Relaxed structures from a DFT study of an O vacancy near the interface of SiO2 on the polar faces of 4H-SiC (model 3)

They can include metastable forms and reference structures, such as a clean host or a free molecule. Learned potentials proposed many of the starting structures, and made any amorphous part.

A reaction's end (C91H10O61Si119), relaxed in r2SCAN:
281
Lattice="11.0972 0 0 -0.4268 11.089 0 -0.2774 0.1456 26.3739" pbc="T T T"
C 8.031 0.798 0.647
C 7.121 3.772 0.646
C 4.104 4.498 0.593
C 3.274 7.484 0.563
C 0.038 0.056 0.733
C 5.023 1.529 0.689
C 1.955 2.187 0.745
C 10.126 3.016 0.713
C 1.148 5.224 0.732
C 6.308 6.715 0.742
C 5.503 9.655 0.653
C 9.292 5.97 0.766
C 0.331 8.175 0.777
C 8.51 8.988 0.803
C 2.414 10.412 0.83
Si 3.711 2.755 1.229
Si 9.77 1.267 1.258
Si 6.733 2.033 1.29
Si 0.722 3.501 1.325
Si 8.84 4.245 1.296
Si 5.839 4.987 1.284
Si 2.859 5.743 1.253
Si 8.026 7.207 1.325
Si 5.01 7.947 1.279
Si 7.172 10.191 1.345
Si 4.186 10.889 1.272
Si -0.111 6.458 1.351
Si 2.029 8.657 1.355
Si 10.229 9.449 1.393
Si 1.622 0.545 1.61
C 9.73 1.276 3.187
C 6.727 2.024 3.183
C 3.722 2.761 3.158
C 0.746 3.499 3.219
C 8.852 4.237 3.196
C 5.856 4.981 3.178
C 2.882 5.732 3.168
C -0.1 6.459 3.238
C 8.016 7.217 3.214
C 5.009 7.943 3.181
C 2.04 8.665 3.247
C 7.166 10.165 3.222
C 4.169 10.889 3.189
C 10.178 9.426 3.272
C 1.615 0.543 3.401
Si 6.302 0.299 3.836
Si 8.44 2.51 3.823
Si 5.437 3.256 3.808
Si 2.458 4.002 3.82
Si 10.563 4.736 3.848
Si 7.575 5.475 3.823
Si 4.583 6.217 3.819
Si 6.724 8.433 3.833
Si 3.743 9.168 3.85
Si 3.345 1.047 3.878
Si 0.312 1.792 3.897
Si 1.609 6.944 3.861
Si 9.726 7.696 3.868
Si 0.769 9.884 3.935
Si 8.88 10.653 3.861
C 6.306 0.292 5.733
C 8.441 2.51 5.726
C 5.447 3.254 5.712
C 2.466 3.998 5.727
C 10.575 4.737 5.746
C 7.581 5.473 5.724
C 4.591 6.215 5.72
C 6.726 8.426 5.732
C 3.744 9.17 5.749
C 3.333 1.042 5.766
C 0.325 1.785 5.78
C 1.615 6.948 5.757
C 9.724 7.693 5.762
C 0.766 9.898 5.811
C 8.873 10.645 5.757
Si 6.729 2.019 6.345
Si 5.87 4.981 6.343
Si 1.615 0.55 6.402
Si 9.718 1.282 6.38
Si 3.746 2.771 6.365
Si 0.762 3.511 6.382
Si 8.868 4.24 6.352
Si 2.892 5.718 6.371
Si -0.091 6.462 6.385
Si 8.012 7.198 6.362
Si 5.019 7.933 6.366
Si 2.046 8.666 6.407
Si 10.148 9.412 6.409
Si 7.162 10.146 6.365
Si 4.177 10.891 6.379
C 6.729 2.014 8.23
C 8.879 4.243 8.236
C 5.87 4.98 8.233
C 8.021 7.198 8.249
C 1.613 0.549 8.299
C 9.725 1.275 8.259
C 3.741 2.767 8.25
C 0.77 3.508 8.274
C 2.89 5.719 8.266
C -0.082 6.47 8.279
C 5.018 7.928 8.258
C 2.043 8.669 8.299
C 10.153 9.415 8.303
C 7.165 10.136 8.256
C 4.17 10.886 8.264
Si 7.164 3.748 8.835
Si 10.998 0.052 8.937
Si 8.018 0.777 8.864
Si 5.012 1.531 8.873
Si 2.049 2.276 8.924
Si 10.155 2.998 8.878
Si 4.161 4.483 8.89
Si 1.188 5.233 8.916
Si 9.307 5.974 8.883
Si 6.316 6.707 8.868
Si 3.315 7.433 8.925
Si 0.337 8.191 8.95
Si 8.452 8.911 8.923
Si 5.454 9.652 8.886
Si 2.466 10.396 8.921
C 8.015 0.764 10.739
C 7.172 3.749 10.701
C 6.327 6.709 10.749
C 5.005 1.529 10.759
C 2.055 2.279 10.838
C 10.159 2.987 10.76
C 4.155 4.481 10.787
C 1.185 5.233 10.82
C 9.326 5.977 10.77
C 3.308 7.426 10.838
C 8.467 8.9 10.842
C 5.454 9.645 10.773
C 2.464 10.398 10.818
C 0.345 8.204 10.875
C -0.529 11.148 10.854
Si 6.733 2.016 11.289
Si 8.89 4.241 11.317
Si 5.885 4.979 11.312
Si 9.679 1.288 11.438
Si 0.75 3.506 11.425
Si 8.033 7.154 11.443
Si 5.034 7.914 11.395
Si 7.166 10.134 11.395
Si 4.18 10.885 11.397
Si 1.62 0.549 11.459
Si 3.771 2.77 11.479
Si 2.881 5.694 11.484
Si -0.078 6.471 11.473
Si 2.059 8.689 11.504
Si 10.162 9.433 11.534
C 6.73 1.996 13.099
C 8.919 4.253 13.14
C 5.869 4.983 13.128
C 0.724 3.508 13.31
C 5.043 7.881 13.269
C 7.155 10.111 13.272
C 4.201 10.879 13.28
C 1.626 0.579 13.351
C 9.629 1.299 13.368
C -0.052 6.481 13.394
C 8.039 7.109 13.374
C 2.094 8.713 13.444
C 3.807 2.773 13.467
C 2.877 5.669 13.45
C 10.171 9.46 13.512
Si 6.333 0.331 13.774
Si 0.258 1.784 13.867
Si 8.297 2.653 13.869
Si 5.661 3.298 13.9
Si 10.529 4.751 13.898
Si 7.549 5.264 13.889
Si 4.646 6.139 13.863
Si 6.754 8.354 13.853
Si 3.381 1.016 13.951
Si 9.727 7.677 14.034
Si 3.868 9.157 13.967
Si 8.788 10.664 14.021
Si 2.403 3.902 14.064
Si 1.66 6.987 14.05
Si 0.835 9.986 14.112
C 7.177 3.729 15.117
O 6.434 0.553 15.391
O 0.125 1.824 15.483
O 10.241 4.805 15.529
O 4.877 5.959 15.474
H 9.708 7.63 15.517
O 6.719 8.27 15.482
O 3.469 0.825 15.577
O 4.233 9.146 15.602
O 2.069 3.605 15.7
O 1.763 7.175 15.693
O 8.452 10.704 15.657
O 1.091 10.215 15.764
H 7.181 3.727 16.202
Si 5.558 8.759 16.498
Si 7.097 11.131 16.466
Si 1.044 2.605 16.555
Si 2.485 0.129 16.662
Si 10.526 4.854 17.118
Si 4.728 6.055 17.067
Si 1.873 6.723 17.244
O 6.294 9.97 17.296
O 1.755 1.411 17.378
O 7.86 1.263 17.453
O 0.013 3.394 17.53
O 0.613 5.825 17.541
O 3.198 5.853 17.486
O 5.207 7.548 17.512
O 5.543 4.873 17.778
O 2.847 10.495 17.886
O 9.313 5.505 17.983
O 1.853 7.812 18.446
Si 7.585 1.73 18.954
O 7.059 3.255 19.065
Si 5.722 4.16 19.216
Si 9.55 6.333 19.39
O 10.485 7.686 19.358
Si 2.791 10.417 19.527
O 4.46 3.222 19.622
H 7.955 9.647 19.621
O 6.477 0.774 19.667
Si 0.903 8.183 19.726
O 8.989 1.608 19.754
H 8.632 9.884 19.812
O 8.079 6.802 19.869
O 1.317 9.759 19.916
O 3.249 0.861 20.136
O 10.279 5.236 20.348
O 5.926 5.327 20.317
O 5.738 7.997 20.394
Si 6.686 6.71 20.694
Si 3.884 2.222 20.778
Si 4.561 9.085 20.81
O 1.21 7.503 21.18
Si 6.252 0.681 21.285
Si 9.072 1.662 21.361
O 5.369 10.261 21.629
O 5.116 1.743 21.721
O 2.869 3.057 21.72
O 9.435 3.156 21.802
Si 10.292 4.519 21.793
O 3.63 8.252 21.849
O 10.158 0.642 21.973
O 7.638 1.163 21.965
O 2.841 5.717 22.062
Si 2.412 7.276 22.249
O 7.09 6.582 22.268
O 0.668 4.247 22.373
Si 2.271 4.288 22.582
O 9.525 5.508 22.788
O 8.769 9.635 23.237
Si 8.15 6.063 23.371
Si 9.523 11.057 23.422
O 2.035 7.583 23.831
O -0.108 11.031 24.099
O 2.641 4.218 24.177
O 8.654 7.287 24.283
O 9.041 0.819 24.443
O 7.527 5.032 24.418
Si 8.074 8.759 24.408
O 6.468 8.662 24.505
O 7.228 2.477 24.63
O 5.18 3.984 24.621
O 3.98 9.091 24.647
O 5.946 11.144 24.649
O 4.095 6.374 24.739
Si 3.188 7.712 25.021
Si 3.872 4.793 25.091
Si 7.605 1.015 25.163
Si 6.699 3.881 25.163
Si 5.384 9.7 25.168
Si 0.83 0.396 25.553
O 1.368 1.971 25.696
O 8.567 9.438 25.781
O 1.754 10.552 25.777
H 4.745 1.658 25.964
H 9.888 3.181 25.988
H 0.818 5.361 26.007
H 9.048 6.135 26.049
H 6.054 6.857 26.02
H 0.051 8.333 26.053

A reaction's end (C91H10O61Si119), relaxed in r2SCAN:
281
Lattice="11.0972 0 0 -0.4268 11.089 0 -0.2774 0.1456 26.3739" pbc="T T T"
C 8.031 0.799 0.649
C 4.105 4.499 0.603
C 3.273 7.487 0.571
C 0.038 0.056 0.737
C 5.023 1.53 0.691
C 1.955 2.187 0.748
C 10.126 3.017 0.715
C 7.121 3.772 0.651
C 1.148 5.225 0.735
C 6.307 6.715 0.744
C 5.505 9.656 0.657
C 9.292 5.97 0.77
C 0.331 8.176 0.78
C 8.51 8.99 0.806
C 2.414 10.413 0.834
Si 3.71 2.755 1.234
Si 9.771 1.268 1.261
Si 6.733 2.034 1.293
Si 0.722 3.502 1.327
Si 8.839 4.246 1.299
Si 5.839 4.988 1.289
Si 2.858 5.745 1.259
Si 8.025 7.208 1.326
Si 5.01 7.948 1.283
Si 7.172 10.193 1.349
Si 4.187 10.889 1.274
Si -0.111 6.459 1.354
Si 2.028 8.659 1.361
Si 10.229 9.45 1.397
Si 1.622 0.546 1.613
C 9.729 1.277 3.189
C 6.727 2.024 3.186
C 3.721 2.761 3.161
C 0.745 3.499 3.221
C 8.851 4.238 3.199
C 5.856 4.982 3.182
C 2.881 5.733 3.172
C -0.1 6.46 3.24
C 8.016 7.218 3.215
C 5.009 7.944 3.184
C 7.166 10.166 3.225
C 4.169 10.889 3.191
C 2.039 8.666 3.251
C 10.178 9.427 3.275
C 1.614 0.543 3.403
Si 6.302 0.299 3.838
Si 8.439 2.51 3.825
Si 5.437 3.257 3.811
Si 2.457 4.002 3.822
Si 10.563 4.737 3.85
Si 7.575 5.476 3.825
Si 4.582 6.218 3.821
Si 6.723 8.434 3.835
Si 3.344 1.048 3.88
Si 0.311 1.793 3.899
Si 1.608 6.945 3.864
Si 9.725 7.697 3.87
Si 3.743 9.169 3.852
Si 0.768 9.886 3.938
Si 8.88 10.653 3.863
C 6.305 0.292 5.734
C 8.44 2.51 5.728
C 5.445 3.254 5.714
C 2.465 3.998 5.729
C 10.575 4.737 5.748
C 7.581 5.474 5.725
C 4.589 6.215 5.722
C 6.725 8.427 5.733
C 3.332 1.043 5.768
C 0.324 1.786 5.781
C 1.613 6.949 5.759
C 9.723 7.693 5.764
C 3.743 9.171 5.75
C 0.764 9.899 5.814
C 8.872 10.646 5.758
Si 6.728 2.02 6.346
Si 5.869 4.982 6.344
Si 1.614 0.551 6.404
Si 9.717 1.282 6.381
Si 3.745 2.771 6.367
Si 0.761 3.512 6.383
Si 8.867 4.241 6.352
Si 2.891 5.719 6.372
Si -0.093 6.462 6.386
Si 8.011 7.198 6.363
Si 5.018 7.934 6.367
Si 2.045 8.667 6.408
Si 10.147 9.413 6.41
Si 7.16 10.146 6.366
Si 4.176 10.891 6.38
C 6.728 2.013 8.23
C 8.878 4.243 8.236
C 5.869 4.98 8.234
C 8.02 7.199 8.249
C 1.611 0.549 8.3
C 9.724 1.275 8.26
C 3.739 2.767 8.251
C 0.768 3.508 8.276
C 2.889 5.719 8.266
C -0.084 6.47 8.28
C 5.016 7.929 8.258
C 2.041 8.67 8.3
C 10.151 9.416 8.303
C 7.164 10.136 8.257
C 4.169 10.887 8.264
Si 7.163 3.747 8.835
Si 10.997 0.052 8.938
Si 8.016 0.777 8.865
Si 5.011 1.532 8.873
Si 2.047 2.277 8.925
Si 10.153 2.998 8.879
Si 4.158 4.484 8.89
Si 1.187 5.233 8.917
Si 9.304 5.974 8.882
Si 6.315 6.707 8.868
Si 3.313 7.433 8.925
Si 0.335 8.191 8.949
Si 8.451 8.911 8.923
Si 5.452 9.653 8.885
Si 2.464 10.397 8.92
C 8.013 0.764 10.739
C 7.171 3.747 10.698
C 6.325 6.709 10.747
C 5.003 1.529 10.759
C 2.053 2.279 10.839
C 10.157 2.986 10.761
C 4.152 4.482 10.787
C 1.183 5.234 10.822
C 9.323 5.977 10.768
C 3.306 7.426 10.838
C 8.465 8.9 10.842
C 5.452 9.646 10.771
C 2.462 10.399 10.816
C 0.343 8.204 10.873
C -0.53 11.148 10.855
Si 6.731 2.016 11.288
Si 8.888 4.24 11.317
Si 5.884 4.977 11.306
Si 9.677 1.287 11.438
Si 0.748 3.507 11.427
Si 8.03 7.153 11.443
Si 5.033 7.915 11.392
Si 7.165 10.133 11.393
Si 4.178 10.886 11.396
Si 1.618 0.55 11.46
Si 3.769 2.771 11.479
Si 2.88 5.695 11.486
Si -0.083 6.471 11.468
Si 2.057 8.691 11.499
Si 10.16 9.433 11.533
C 6.727 1.994 13.098
C 8.916 4.251 13.141
C 5.869 4.98 13.12
C 0.72 3.508 13.312
C 5.041 7.882 13.265
C 7.153 10.11 13.269
C 4.198 10.878 13.279
C 1.624 0.58 13.352
C 9.626 1.298 13.368
C -0.06 6.48 13.384
C 8.034 7.109 13.373
C 2.091 8.715 13.435
C 3.805 2.774 13.466
C 2.876 5.672 13.461
C 10.17 9.459 13.512
Si 6.33 0.329 13.771
Si 0.254 1.783 13.868
Si 8.294 2.652 13.869
Si 5.659 3.298 13.896
Si 10.525 4.752 13.898
Si 7.545 5.263 13.888
Si 4.653 6.139 13.858
Si 6.75 8.355 13.852
Si 3.38 1.017 13.951
Si 1.646 6.992 14.036
Si 9.723 7.677 14.031
Si 3.863 9.156 13.962
Si 8.787 10.662 14.019
Si 2.399 3.901 14.067
Si 0.835 9.986 14.113
C 7.172 3.728 15.115
O 6.43 0.546 15.388
O 0.118 1.819 15.485
O 10.238 4.811 15.532
O 4.943 5.956 15.46
H 9.704 7.627 15.514
O 6.712 8.277 15.481
O 3.472 0.831 15.577
O 4.221 9.139 15.599
O 2.063 3.596 15.699
O 1.688 7.21 15.673
O 8.449 10.695 15.654
O 1.099 10.216 15.764
H 7.176 3.726 16.201
Si 5.547 8.758 16.497
Si 7.092 11.119 16.461
Si 1.038 2.6 16.555
Si 2.491 0.13 16.664
Si 4.728 6.054 17.045
Si 10.522 4.853 17.122
Si 1.85 6.734 17.207
O 6.284 9.966 17.297
O 7.859 1.246 17.449
O 1.753 1.408 17.38
O 3.175 5.85 17.353
O 0.006 3.39 17.529
O 0.612 5.82 17.548
O 5.19 7.547 17.511
O 5.518 4.884 17.803
O 2.864 10.506 17.888
O 9.317 5.506 18
O 1.861 7.813 18.419
Si 7.584 1.709 18.95
O 7.066 3.237 19.04
Si 5.746 4.16 19.228
Si 9.571 6.347 19.397
O 10.509 7.696 19.351
H 3.528 6.481 19.542
Si 2.813 10.423 19.53
O 6.474 0.763 19.677
O 8.986 1.566 19.748
O 4.48 3.239 19.658
Si 0.928 8.184 19.716
O 8.115 6.847 19.884
O 1.342 9.757 19.912
O 3.267 0.867 20.145
H 3.671 6.041 20.116
O 6.021 5.303 20.337
O 10.297 5.257 20.366
O 5.757 7.99 20.417
Si 6.725 6.718 20.708
Si 3.897 2.225 20.8
Si 4.576 9.074 20.83
O 1.234 7.501 21.17
Si 6.257 0.674 21.297
Si 9.077 1.651 21.354
O 5.379 10.254 21.647
O 5.126 1.736 21.742
O 2.882 3.058 21.744
O 9.431 3.154 21.767
Si 10.295 4.511 21.797
O 3.642 8.25 21.876
O 10.168 0.645 21.979
O 7.647 1.156 21.968
O 2.82 5.716 22.14
O 7.119 6.596 22.284
Si 2.41 7.285 22.271
O 0.663 4.215 22.386
Si 2.261 4.271 22.619
O 9.533 5.483 22.812
O 8.765 9.64 23.24
Si 8.167 6.064 23.389
Si 9.525 11.06 23.427
O 2.021 7.611 23.847
O -0.107 11.027 24.104
O 2.631 4.189 24.213
O 8.679 7.292 24.293
O 9.045 0.829 24.446
O 7.528 5.042 24.436
Si 8.081 8.759 24.413
O 6.474 8.654 24.513
O 7.224 2.48 24.633
O 5.18 3.995 24.626
O 5.956 11.139 24.65
O 4.073 6.372 24.744
O 3.986 9.09 24.655
Si 3.182 7.719 25.031
Si 3.867 4.791 25.105
Si 7.607 1.018 25.165
Si 6.698 3.884 25.17
Si 5.392 9.696 25.172
Si 0.831 0.393 25.557
O 1.369 1.967 25.7
O 8.568 9.446 25.785
O 1.754 10.548 25.78
H 4.744 1.66 25.966
H 9.887 3.182 25.99
H 0.819 5.364 26.01
H 6.052 6.856 26.023
H 9.051 6.135 26.053
H 0.053 8.333 26.056

A reaction's end (C91H10O61Si119), relaxed in r2SCAN:
281
Lattice="11.0972 0 0 -0.4268 11.089 0 -0.2774 0.1456 26.3739" pbc="T T T"
C 8.031 0.8 0.649
C 4.105 4.499 0.604
C 3.274 7.487 0.571
C 0.038 0.056 0.737
C 5.023 1.53 0.692
C 1.956 2.187 0.748
C 10.126 3.017 0.715
C 7.12 3.772 0.651
C 1.149 5.225 0.736
C 6.307 6.715 0.745
C 5.505 9.656 0.657
C 9.292 5.97 0.77
C 0.331 8.176 0.781
C 8.511 8.989 0.806
C 2.415 10.413 0.834
Si 3.711 2.754 1.235
Si 9.771 1.268 1.261
Si 6.733 2.034 1.293
Si 0.722 3.502 1.327
Si 8.839 4.246 1.299
Si 5.839 4.988 1.29
Si 2.859 5.745 1.26
Si 8.026 7.208 1.326
Si 5.01 7.948 1.283
Si 7.173 10.193 1.349
Si 4.187 10.889 1.274
Si -0.111 6.459 1.354
Si 2.029 8.659 1.361
Si 10.229 9.45 1.397
Si 1.623 0.546 1.613
C 9.73 1.277 3.189
C 6.727 2.024 3.186
C 3.721 2.761 3.162
C 0.746 3.499 3.221
C 8.851 4.238 3.199
C 5.856 4.982 3.182
C 2.882 5.733 3.172
C -0.1 6.46 3.24
C 8.016 7.218 3.215
C 5.009 7.944 3.184
C 7.166 10.166 3.225
C 4.169 10.889 3.191
C 2.04 8.665 3.251
C 10.178 9.427 3.275
C 1.614 0.543 3.404
Si 6.302 0.299 3.838
Si 8.44 2.51 3.825
Si 5.437 3.257 3.811
Si 2.458 4.002 3.822
Si 7.575 5.476 3.825
Si 4.583 6.218 3.822
Si 6.724 8.434 3.835
Si 3.344 1.048 3.88
Si 0.311 1.793 3.899
Si 10.563 4.736 3.85
Si 1.609 6.944 3.864
Si 9.725 7.696 3.87
Si 3.743 9.169 3.852
Si 0.768 9.885 3.938
Si 8.88 10.653 3.863
C 6.305 0.292 5.734
C 8.441 2.51 5.728
C 5.446 3.254 5.714
C 2.465 3.998 5.729
C 10.575 4.737 5.748
C 7.581 5.473 5.725
C 4.59 6.215 5.722
C 6.725 8.426 5.733
C 3.333 1.042 5.768
C 0.324 1.785 5.781
C 1.613 6.949 5.759
C 9.723 7.693 5.764
C 3.743 9.171 5.751
C 0.765 9.898 5.814
C 8.873 10.646 5.758
Si 6.728 2.019 6.346
Si 5.869 4.981 6.345
Si 1.615 0.55 6.404
Si 9.717 1.282 6.381
Si 3.745 2.771 6.367
Si 0.761 3.511 6.383
Si 8.867 4.24 6.352
Si 2.891 5.719 6.372
Si -0.092 6.462 6.386
Si 8.011 7.198 6.363
Si 5.018 7.934 6.367
Si 2.045 8.666 6.408
Si 10.147 9.413 6.41
Si 7.161 10.146 6.367
Si 4.176 10.891 6.38
C 6.728 2.013 8.23
C 8.879 4.242 8.236
C 5.869 4.98 8.234
C 8.02 7.198 8.249
C 1.611 0.549 8.3
C 9.724 1.275 8.26
C 3.74 2.767 8.252
C 0.769 3.508 8.276
C 2.889 5.719 8.266
C -0.084 6.469 8.28
C 5.016 7.929 8.258
C 2.042 8.67 8.3
C 10.152 9.415 8.303
C 7.164 10.135 8.257
C 4.169 10.887 8.264
Si 7.163 3.747 8.835
Si 10.997 0.052 8.938
Si 8.016 0.777 8.865
Si 5.011 1.531 8.873
Si 2.047 2.276 8.925
Si 10.154 2.998 8.879
Si 4.159 4.483 8.89
Si 1.188 5.233 8.917
Si 9.305 5.973 8.882
Si 6.315 6.707 8.868
Si 3.313 7.432 8.925
Si 0.335 8.191 8.949
Si 8.451 8.91 8.923
Si 5.452 9.653 8.885
Si 2.464 10.397 8.92
C 8.013 0.764 10.739
C 7.171 3.747 10.699
C 6.325 6.708 10.747
C 5.003 1.529 10.759
C 2.053 2.279 10.839
C 10.158 2.986 10.761
C 4.152 4.481 10.787
C 1.183 5.233 10.822
C 9.323 5.976 10.769
C 3.306 7.426 10.838
C 8.466 8.899 10.842
C 5.452 9.645 10.771
C 2.462 10.399 10.816
C 0.343 8.203 10.873
C -0.53 11.147 10.855
Si 6.731 2.015 11.288
Si 8.888 4.24 11.317
Si 5.884 4.977 11.306
Si 9.677 1.287 11.438
Si 0.748 3.506 11.427
Si 8.03 7.153 11.443
Si 5.033 7.914 11.392
Si 7.165 10.133 11.393
Si 4.178 10.885 11.396
Si 1.618 0.55 11.46
Si 3.769 2.771 11.479
Si 2.88 5.694 11.486
Si -0.082 6.471 11.469
Si 2.057 8.691 11.499
Si 10.16 9.432 11.533
C 6.727 1.994 13.098
C 8.916 4.251 13.14
C 5.869 4.979 13.12
C 0.721 3.508 13.312
C 5.041 7.881 13.265
C 7.153 10.109 13.269
C 4.199 10.878 13.278
C 1.625 0.58 13.352
C 9.626 1.297 13.368
C -0.06 6.479 13.385
C 8.034 7.108 13.373
C 2.092 8.715 13.434
C 3.805 2.774 13.466
C 2.876 5.671 13.46
C 10.17 9.458 13.512
Si 6.331 0.328 13.771
Si 0.255 1.783 13.869
Si 8.294 2.651 13.869
Si 5.659 3.297 13.896
Si 10.525 4.751 13.898
Si 7.545 5.262 13.888
Si 4.653 6.138 13.858
Si 6.75 8.354 13.852
Si 3.38 1.016 13.951
Si 1.647 6.992 14.036
Si 9.723 7.676 14.032
Si 3.863 9.155 13.962
Si 8.786 10.661 14.02
Si 2.4 3.901 14.066
Si 0.835 9.986 14.113
C 7.173 3.727 15.115
O 6.429 0.545 15.388
O 0.118 1.821 15.485
O 10.236 4.809 15.532
O 4.942 5.955 15.46
H 9.705 7.626 15.514
O 6.711 8.275 15.482
O 3.473 0.83 15.577
O 4.221 9.139 15.598
O 2.065 3.596 15.698
O 1.693 7.211 15.673
O 8.448 10.694 15.654
O 1.099 10.216 15.764
H 7.176 3.725 16.201
Si 5.546 8.757 16.497
Si 7.091 11.117 16.461
Si 1.04 2.6 16.555
Si 2.492 0.13 16.664
Si 4.727 6.052 17.045
Si 10.523 4.853 17.122
Si 1.851 6.734 17.207
O 6.284 9.964 17.297
O 7.858 1.245 17.449
O 1.754 1.407 17.38
O 3.174 5.846 17.353
O 0.01 3.392 17.53
O 0.609 5.826 17.543
O 5.187 7.545 17.51
O 5.519 4.884 17.803
O 2.865 10.506 17.888
O 9.317 5.503 18.002
O 1.863 7.813 18.42
Si 7.582 1.707 18.95
O 7.066 3.236 19.04
Si 5.747 4.16 19.228
O 10.509 7.697 19.348
Si 9.57 6.349 19.397
H 3.554 6.501 19.549
Si 2.813 10.423 19.53
O 6.472 0.762 19.677
O 8.985 1.561 19.747
O 4.481 3.238 19.659
Si 0.928 8.185 19.716
O 8.112 6.851 19.878
O 1.341 9.758 19.911
O 3.267 0.867 20.144
H 3.642 6.027 20.107
O 6.023 5.303 20.336
O 10.294 5.262 20.372
O 5.754 7.99 20.416
Si 6.725 6.719 20.705
Si 3.898 2.225 20.8
Si 4.574 9.073 20.83
O 1.232 7.504 21.171
Si 6.256 0.672 21.297
Si 9.076 1.649 21.353
O 5.377 10.253 21.647
O 5.126 1.736 21.743
O 2.883 3.06 21.742
O 9.425 3.156 21.761
Si 10.293 4.51 21.799
O 3.641 8.248 21.876
O 10.169 0.647 21.98
O 7.647 1.153 21.968
O 2.814 5.716 22.141
O 7.123 6.598 22.28
Si 2.408 7.286 22.272
O 0.661 4.21 22.385
Si 2.259 4.27 22.62
O 9.533 5.477 22.821
O 8.767 9.641 23.24
Si 8.166 6.064 23.389
Si 9.525 11.061 23.427
O 2.02 7.612 23.848
O -0.107 11.028 24.104
O 2.629 4.189 24.213
O 8.678 7.292 24.292
O 9.045 0.828 24.446
O 7.519 5.047 24.435
Si 8.082 8.759 24.412
O 6.476 8.656 24.512
O 7.226 2.481 24.633
O 5.177 3.99 24.628
O 4.072 6.37 24.744
O 3.987 9.089 24.655
O 5.954 11.141 24.65
Si 3.182 7.718 25.032
Si 3.865 4.79 25.106
Si 7.607 1.018 25.165
Si 6.696 3.884 25.17
Si 5.392 9.697 25.172
Si 0.831 0.393 25.558
O 1.369 1.967 25.701
O 8.57 9.444 25.785
O 1.755 10.549 25.781
H 4.745 1.66 25.967
H 9.888 3.182 25.99
H 0.82 5.363 26.011
H 6.051 6.856 26.023
H 9.051 6.135 26.053
H 0.052 8.333 26.057
